First-principles data

| crystal | system | theory | remark | change in standard Gibbs free energy at 25 °C [kJ mol⁻¹] |
|---|---|---|---|---|
| aqueous conversion of [SnF2(H2O)4]²⁺ (octahedral, singlet) to [SnF2(H2O)5]²⁺ (pentagonal bipyramidal, singlet) | atom balance closed with H2O(liq) | LC-ωPBE-D3(BJ)/SMD//B3LYP-D4 with no outer waters | not checked against measurements | 19.2 |
| aqueous conversion of [Ni(C5H10NO2S)(H2O)3]⁺ (octahedral, triplet, ligand bound by 1 amine N, 1 carboxyl O and 1 thioether S) to [Ni(C5H10NO2S)(H2O)2]⁺ (square pyramidal, triplet, ligand bound by 1 amine N, 1 carboxyl O and 1 thioether S) | balanced by liquid water; ligand, in any protonation state: L-methioninate | r2SCAN-D4/SMD//B3LYP-D4 with no outer waters | not checked against measurements | 21.8 |
| aqueous conversion of [CrCl2(H2O)3] (square pyramidal, quintet) to [CrCl2(H2O)2] (square planar, quintet) | atom balance closed with H2O(liq) | r2SCAN-D4/SMD//B3LYP-D4 with no outer waters | not checked against measurements | 2.5 |
| the aqueous conversion of [La(OH)3(H2O)4] (roughly pentagonal bipyramidal, singlet) to [La(OH)3(H2O)2] (trigonal bipyramidal, singlet) | balanced by liquid water | ωB97M-V/SMD//B3LYP-D4 with no outer waters | not checked against measurements | -21.0 |
| aqueous conversion of [CrO(O2)2(OH)]⁻ (roughly pentagonal pyramidal, singlet, ligand bound by 4 O) to [CrO2(HO2)(O2)]⁻ (trigonal bipyramidal, singlet, ligand bound by 3 O, protonated at O) | balanced by liquid water; ligand, in any protonation state: peroxide | ωB97M-V/SMD//B3LYP-D4 with no outer waters | not checked against measurements | 2.9 |
| aqueous conversion of [Ta(NH2O)(OH)4(H2O)] (distorted pentagonal bipyramidal, singlet, ligand bound by 1 O on N and 1 amine N) to [Ta(NH2OH)(OH)5] (octahedral, singlet, ligand bound by 1 amine N, protonated at O on N) | balanced by liquid water; ligand, in any protonation state: hydroxylamine | ωB97M-V/SMD//B3LYP-D4 with no outer waters | not checked against measurements | 14.7 |
| aqueous conversion of [Ge(C4H4O6)(OH)2(H2O)] (trigonal bipyramidal, singlet, ligand bound by 1 alcohol O and 1 carboxyl O, protonated at alcohol O and carboxyl O) to [Ge(C4H5O6)(OH)3] (tetrahedral, singlet, ligand bound by 1 alcohol O, protonated at alcohol O and carboxyl O ×2) | balanced by liquid water; ligand, in any protonation state: L-tartrate | LC-ωPBE-D3(BJ)/SMD//B3LYP-D4 with no outer waters | not checked against measurements | 12.7 |
| the aqueous conversion of [Cu(SO4)(H2O)3]⁻ (roughly tetrahedral, singlet, ligand bound by 1 sulfuryl O) to [Cu(SO4)(H2O)2]⁻ (T-shaped, singlet, ligand bound by 1 sulfuryl O) | balanced by liquid water; ligand, in any protonation state: sulfate | r2SCAN-D4/SMD//B3LYP-D4 with no outer waters | not checked against measurements | -1.9 |